According to HSE06 ΔSCF on r2SCAN+rVV10 geometries, a Si atom (in ClH2Si; bonded to 2 H and Cl, and to N of the surface) of reacted SiH2Cl2 (split into ClH2Si (on N) and Cl (on Si)) on pristine β-Si₃N₄(10-10) (coverage 0.76 per nm²) (remark: not checked against measurements; other products may be lower) has a ΔBE(Si 2p3/2) vs. Si bonded to 2 H and 2 Cl in SiH₂Cl₂(g) of -1.63 eV.